Computed values

Crystal & Space group & Case & Theory & Remark & Binding energy of the solute–vacancy pair (positive values mean binding) [eV] \\
\hline
hafnium carbide & #225 & Na diffusion by exchange with a vacancy, substitutional on the Hf site, paired with V_Hf & optB86b-vdW on r²SCAN geometries & not checked against measurements & 2.56 \\